First-principles data

formula & symmetry & method & enthalpy of formation [eV/atom] \\
\hline
Li$_{2}$InAlSSe$_{3}$ & P1 & DFT-PBEsol & -1.0 \\
La$_{2}$PdCuO$_{6}$ & R$\bar{3}$ & DFT-PBEsol & -2.1 \\